Simulation summary

According to r2SCAN+U+rVV10, orthorhombic NH<sub>4</sub>MnPO<sub>4</sub>·H<sub>2</sub>O [Pnma] has a pressure derivative of the band gap of 46.0 meV/GPa, a calculated volumetric deformation potential of the energy gap of -2.39 eV, a calculated direct band gap deformation potential ∂E<sub>g</sub>,dir/∂ln V of -2.51 eV, a logarithmic derivative of the magnetic moment with respect to volume of 0.03 and an incompressibility K of 52.0 GPa.
At the r2SCAN+rVV10 level, CaYCuTe3 [Cmcm] shows a pressure derivative of the band gap of -31.8 meV/GPa, a calculated volumetric deformation potential of the energy gap of 1.43 eV, a calculated direct band gap deformation potential ∂E<sub>g</sub>,dir/∂ln V of 0.64 eV and an incompressibility K of 45.1 GPa.
According to r2SCAN+rVV10, orthorhombic Bi1 In1 Se3 [Pnma] has a pressure derivative of the band gap of -59.1 meV/GPa, a calculated volumetric deformation potential of the energy gap of 2.09 eV, a calculated direct band gap deformation potential ∂E<sub>g</sub>,dir/∂ln V of 2.30 eV and an incompressibility K of 35.4 GPa.
According to r²SCAN, Sr4Al6O12Se [I-43m] has a pressure derivative of the band gap of 58.7 meV/GPa, a calculated volumetric deformation potential of the energy gap of -5.17 eV, a calculated direct band gap deformation potential ∂E<sub>g</sub>,dir/∂ln V of -5.18 eV and an incompressibility K of 88.1 GPa.
According to r²SCAN, trigonal Ir1 La1 O6 Y1 [P-31c] has a pressure derivative of the band gap of -4.9 meV/GPa, a calculated volumetric deformation potential of the energy gap of 0.58 eV, a calculated direct band gap deformation potential ∂E<sub>g</sub>,dir/∂ln V of 1.04 eV, a logarithmic derivative of the magnetic moment with respect to volume of 0.12 and an incompressibility K of 119 GPa.
According to r2SCAN+U, monoclinic Mg1 Mn1 Na2 O4 [P2/m] has a pressure derivative of the band gap of 26.2 meV/GPa, a calculated volumetric deformation potential of the energy gap of -3.20 eV, a calculated direct band gap deformation potential ∂E<sub>g</sub>,dir/∂ln V of -3.86 eV, a logarithmic derivative of the magnetic moment with respect to volume of 0.42 and an incompressibility K of 122 GPa.
According to r²SCAN, ZnGaAlSe4 [I-4] has a pressure derivative of the band gap of 70.1 meV/GPa, a calculated volumetric deformation potential of the energy gap of -3.23 eV, a calculated direct band gap deformation potential ∂E<sub>g</sub>,dir/∂ln V of -3.23 eV and an incompressibility K of 46.0 GPa.
At the r2SCAN+rVV10 level, rhombohedral In3 Se4 Y1 [R-3m] shows a pressure derivative of the band gap of -109 meV/GPa, a calculated volumetric deformation potential of the energy gap of 4.91 eV, a calculated direct band gap deformation potential ∂E<sub>g</sub>,dir/∂ln V of -0.20 eV and an incompressibility K of 44.9 GPa.
According to r²SCAN, monoclinic As4 Ca3 Si2 [C2/c] has a pressure derivative of the band gap of -51.7 meV/GPa, a calculated volumetric deformation potential of the energy gap of 2.67 eV, a calculated direct band gap deformation potential ∂E<sub>g</sub>,dir/∂ln V of 2.67 eV and an incompressibility K of 51.6 GPa.
According to r²SCAN, triclinic N4 Sr4 Ti1 [P-1] has a pressure derivative of the band gap of 31.4 meV/GPa, a calculated volumetric deformation potential of the energy gap of -2.46 eV, a calculated direct band gap deformation potential ∂E<sub>g</sub>,dir/∂ln V of -2.94 eV and an incompressibility K of 78.2 GPa.
At the r2SCAN+U level, mullite-type Bi<sub>2</sub>Fe<sub>2</sub>Ga<sub>2</sub>O<sub>9</sub> shows a pressure derivative of the band gap of -0.9 meV/GPa, a calculated volumetric deformation potential of the energy gap of 0.08 eV, a calculated direct band gap deformation potential ∂E<sub>g</sub>,dir/∂ln V of 0.03 eV, a logarithmic derivative of the magnetic moment with respect to volume of 0.03 and an incompressibility K of 93.9 GPa.
According to r²SCAN, rhombohedral B2 Mg1 O6 Sn1 [R-3] has a pressure derivative of the band gap of 55.3 meV/GPa, a calculated volumetric deformation potential of the energy gap of -8.18 eV, a calculated direct band gap deformation potential ∂E<sub>g</sub>,dir/∂ln V of -7.53 eV and an incompressibility K of 148 GPa.